Crystal & Symmetry & Case & Functional & Result \\
\hline
Al6Sb4Te3 & Imm2 & temperature: 300 & r2SCAN+rVV10 & lattice contribution to the thermal conductivity at 300 K, maximized over direction (Boltzmann equation, r2SCAN functional) 10.05 W m⁻¹ K⁻¹; Tr(κL)/3 of the isotopically pure material at 300 K (BTE, r2SCAN functional) 5.47 W m⁻¹ K⁻¹; 4-phonon to total scattering rate ratio for heat-carrying modes (phonon BTE, r2SCAN, 300 K) 14.7 %; phonon mean free path at which the normalized cumulative κL reaches 0.5 (BTE with r2SCAN, T = 300 K) 41.7 nm; lattice thermal conductivity κa at 300 K from r2SCAN BTE calculations 10.05 W m⁻¹ K⁻¹; component of the lattice thermal conductivity tensor along b at 300 K (DFT-r2SCAN, BTE) 3.58 W m⁻¹ K⁻¹ \\
MoS4 (molybdenum tetrasulfide) & P2/m & - & TASK & theoretical Eg,dir^TASK − Eg,fund^TASK 0.24 eV \\
Ba2HfNbO6 & Fm-3m & (210) surface plane & r2SCAN+rVV10 & E_surf 1.61 J/m^2 \\
Ba3MgTe2S3 & P-62m & - & r2SCAN+rVV10 & cell volume per atom 30.2 A^3/atom \\
Fe3Ni & Cmmm & - & G0W0@PBEsol & excited-electron lifetime at 2 eV from one-shot GW on top of PBEsol 3.6 fs; electron inelastic mean free path at 2 eV (G0W0 on top of PBEsol) 1.1 nm; electron inelastic mean free path at 5 eV (G0W0 on top of PBEsol) 1.2 nm; quasihole lifetime at 2 eV from one-shot GW on top of PBEsol 2.4 fs; PBEsol+G₀W₀ inelastic mean free path (IMFP) of 2 eV holes 0.5 nm; PBEsol-based G₀W₀ electron inelastic mean free path ratio (majority over minority spin) at 2 eV 16.2 \\
RbTe2O6 & Fd-3m & - & DFT (r2SCAN) & density 5.18 g/cm³; formation energy ΔEcp relative to the most competing phases 13 meV per atom; energy of cohesion 3.74 eV/atom; total DOS at the Fermi energy 0.04 per eV per atom \\
SnSe2 (tin(IV) selenide) & I-42d & temperature: 900, bands: hse06, carriers: holes, doping: 19 & AMSET without the carriers' screening of phonons (r2SCAN's bands fitted to HSE06's, with spin-orbit coupling) & μh (AMSET, 900 K) 1 cm²/(V s); hole drift mobility along the second-best axis at T = 900 K from AMSET 1 cm²/(V s); Fröhlich scattering fraction for holes in the impurity-free crystal at 900 K 90 %; intrinsic hole–polar-phonon scattering rate at 900 K 586.7 per ps; hole mobility at p = 10¹⁹ cm⁻³ and 900 K (AMSET) 1 cm²/(V s); σ (p = 10¹⁹ cm⁻³, 900 K, AMSET) 2 S/cm \\
Rb6PdGe4Cl24 & C2/m & (11-2) surface & r2SCAN+rVV10 & E_surf 0.16 J/m^2 \\
ReRu2Al3Ge2 & P4mm & (110) surface plane & DFT (r2SCAN) & work function φ 4.55 eV \\
Tc2CuIn8 & P4/mmm & - & DFT (r2SCAN) & formation enthalpy -0.07 eV/atom \\
MoBO4 & I41/amd & temperature: 300 & Boltzmann equation in PET-OMat, on a structure that the potential relaxed and DFT didn't & κC/(κP + κC) at 300 K (phonon BTE, ML potential) 0.99 %; 4ph share of the total scattering rate of heat-carrying phonons at 300 K (phonon BTE with an ML potential) 2.1 %; thermal-conductivity-weighted median phonon mean free path at 300 K from the BTE with a machine-learning interatomic potential 121.9 nm; κph(300 K) along a from Boltzmann transport with a machine-learned force field 29.99 W m⁻¹ K⁻¹; κ_lat along the b axis at 300 K from the phonon Boltzmann equation with a machine-learned potential 29.99 W m⁻¹ K⁻¹; lattice thermal conductivity κL in the c direction at 300 K from the phonon BTE with a machine learning interatomic potential 54.57 W m⁻¹ K⁻¹ \\
Zn4Ta2O9 & P-3c1 & - & hybrid DFT (HSE06) & cell volume per atom 11.0 A^3/atom \\